Computed values

PbSnAs<sub>2</sub> (R3m, #160) was studied in PBE+D3 (remark: doubtful: it includes the strain energy of another functional's geometry), where its heat of formation equals 0.04 eV per atom.
Within DFT (PBEsol), BeHg<sub>3</sub>S<sub>3</sub>Te (Pmm2, #25) is found to have a mean atomic volume of 20.4 Å3/atom.
Within DFT (PBEsol), FePtNi<sub>6</sub> (P4/mmm, #123) (+1.5% biaxial strain in the (001) plane) is found to have a mean atomic volume of 11.3 Å3/atom.
Within DFT (PBE), YScSb<sub>4</sub> (Amm2, #38) is found to have a mean atomic volume of 26.1 Å3/atom.
KClF2 (R-3m) was studied in PET-MAD-S 1.6 (machine-learned potential), where its wavenumber of the lowest-lying optical phonon at the Brillouin zone centre (negative if imaginary) equals 101.1 cm⁻¹.
When BaZrO3 (Pm-3m) at ambient pressure is measured, the density is 6.26 g/cm³ (pycnometry). When BaZrO3 (cubic perovskite, Pm-3m) at ambient pressure is measured, a = 4.193 Å. Within DFT (PBEsol), cubic perovskite BaZrO<sub>3</sub> (at 8 GPa, started as P4mm) is found to have a unit-cell edge length a of 4.129 angstrom, a calculated density of 6.524 g cm⁻³, an average nearest-neighbor distance ⟨d<sub>NN</sub>⟩ of 2.235 angstrom and a shortest Zr nearest-neighbor distance of 2.064 angstrom.
Within DFT (PBE), IrCoCu2Al4 (Cmm2, #35) (+2.25% uniaxial strain parallel to [010]) is found to have an E(ε) − E(0) of 5.264 meV per atom and an applied uniaxial stress (σ > 0 for tension) of 5.679 GPa.
SrNaIn<sub>2</sub> (Fm-3m, #225) (-0.8% uniaxial strain along [110]) was studied in PET-OMat-S (machine-learned potential), where its E(ε) − E(0) equals 0.168 meV per atom and its applied uniaxial stress (σ > 0 for tension) equals -0.221 GPa.
Rb<sub>2</sub>Se<sub>3</sub> (Cmc2<sub>1</sub>, #36) (-2.25% uniaxial strain along [010]) was studied in vdW-DF-C09 (remark: doubtful), where its hole eff. mass (directional harmonic avg.) equals 1.108 m_e.
Within HSE06@PBE, Hf<sub>2</sub>ZrGeSi<sub>2</sub>N<sub>8</sub> (C2, #5) (+2% uniaxial strain along [010], other dimensions held) is found to have a calculated E<sub>gap</sub> of 3.02 eV.
TlAlCl<sub>4</sub> (I4/mcm, #140) was studied in r2SCAN meta-GGA, where its heat of formation equals -1.49 eV per atom.
TiPtSe<sub>4</sub> (P-3m1, #164) (on the lattice of CrPtSe4) was studied in r2SCAN+rVV10, where its density of states N(E) averaged over approximately E<sub>F</sub> ± 0.2 eV equals 0.279 states/eV per atom.